DFT results

GGA-PBEsol predicts that RhAg3Pd2 in P4/mmm has a density of states within about 0.2 eV of the Fermi level of 0.850 states/eV per atom, a spin polarisation near the Fermi level of -30.18 % and a largest spin moment on one atom of 0.634 μB.
r²SCAN predicts that AgZn2GaO4 in Ama2 has a reflectance at 589 nm of 12.63 %, a refractive index at 589 nm of 2.028, an extinction coefficient at 589 nm of 0.341, a refractive index at 193 nm of 2.011 and an extinction coefficient at 193 nm of 0.594.
BLYP predicts that In3S4 in Fd-3m (-0.5% uniaxial strain along [001]) has a density of states within about 0.4 eV of the Fermi level of 0.336 states/eV per atom.
revTPSS predicts that Sc2MnAgC in P4/mmm (+1.5% shear strain between [001] and [110]) has a net moment of 0.00 μB per atom.
LDA gives spinel CdAl2O4 in Fd-3m (at 4 GPa) a mean electron mass of 0.32 electron masses.
HISS+SOC gives MgCd2Te3 in C2 a mean electron mass of 0.12 electron masses.
GGA-PBEsol predicts that PdSi in Pm-3m has a density of states within about 0.2 eV of the Fermi level of 0.335 states/eV per atom, a mean Fermi velocity of 9.304 10⁵ m/s, a shear modulus (Hill average) of 29.75 GPa, a Young's modulus (Hill average) of 84.41 GPa, an energy relative to the Pnma structure of 267.3 meV/atom and a Poisson's ratio (Hill average) of 0.419.
HSE predicts that bismuth tantalate in I41/amd has an onset of strong absorption (10 per μm) of 5.209 eV, a reflectance at 589 nm of 12.39 %, a refractive index at 589 nm of 2.087, an extinction coefficient at 589 nm of 0.000, a refractive index at 193 nm of 2.888 and an extinction coefficient at 193 nm of 1.055.
GGA-PBEsol gives Sc2OsCu in P4/mmm an elastic Debye temperature of 338.4 K.
r²SCAN+D3(BJ) predicts that ordered Sn0.5Ge0.5SSe in Cm has an energy of formation of -0.35 eV per atom.
SCAN+rVV10 predicts that β-Al2TiO5 in Cmcm has a volume of 10.1 Å³ per atom.
PET-MAD-S 1.6 (machine-learned potential) predicts that ordered Rb0.5K0.5Cu2Cl2I in Pm has a lowest optical phonon at the zone centre (negative if imaginary) of 38.22 cm⁻¹.
DD-r²SCANH gives dolomite (CaMgC2O6) (-0.8% uniaxial strain along [11-20]) a calculated band gap of 9.75 eV.
GGA-PBEsol predicts that Mn3FeGe2F12 in C2 (on the lattice of Mn3FeSn2F12) has a largest spin moment on one atom of 4.256 μB.
HSE03 predicts that BeGeN2 in I-42d has a volume of 9.1 Å³ per atom.
SCAN gives MgAu5 in P-62m (remark: doubtful: it includes the strain energy of another functional's geometry) an energy of formation of -0.31 eV per atom.
GGA-PBEsol gives HfRh4Cu2Si in P4/mmm a calculated band gap of 0.00 eV.
HSE predicts that Ru4Co2PtNi in Amm2 (remark: doubtful: the cell isn't fully relaxed) has a net moment of 1.27 μB per atom.
OFR2 gives CoPt2Ni5 in Cmmm a density of states within about 0.2 eV of the Fermi level of 1.257 states/eV per atom, a spin polarisation near the Fermi level of -69.08 % and a largest spin moment on one atom of 1.817 μB.
PET-OMat-S (machine-learned potential) gives FeCoAl in P3m1 a bulk modulus of 175 GPa.
HSE gives Mn2Ni3Ge in P63/mmc an energy of formation of -0.36 eV per atom.
r²SCAN predicts that PdCuAsO in P4/nmm has a volume of 16.5 Å³ per atom.
N12 gives YBiCu2Te4 in P2/m (remark: doubtful) a mean electron mass of 0.52 electron masses.
r²SCAN gives CdSbO2Cl in C2/m (remark: doubtful: the cell is unstable against strain in DFT) a bulk modulus of 35 GPa.
GW (G0W0@HSE06) gives C14H12N2Se4 in P-1 (at 2 GPa) a calculated smallest direct gap of 1.957 eV.
PBEsol+SOC predicts that CsGdO2 in P63/mmc (+4.5% biaxial strain in the (0001) plane) has a largest spin moment on one atom of 6.730 μB and a largest orbital moment on one atom, in size of 0.024 μB.
r²SCAN predicts that Pt5Cu in P4/mmm has an energy of formation of -0.05 eV per atom.
EAM (force field) gives TaPt6Pb in Amm2 (-0.5% biaxial strain in the (100) plane) (remark: doubtful: it relaxed to a cell whose proportions differ from the given one's by over 8%) a mean in-plane stress, positive in tension of -0.242 GPa.
rev-vdW-DF2 predicts that COS in R3m has a volume of 20.6 Å³ per atom.
r²SCAN predicts that NbMoAgAl5 in Pmm2 has a volume of 15.6 Å³ per atom.
HSE gives Pb4GeS4Se in R3m a volume of 25.8 Å³ per atom.
GGA-PBEsol predicts that MoRh3Al2 in P4/mmm (-1.5% uniaxial strain along [001]) has a volume of 13.4 Å³ per atom.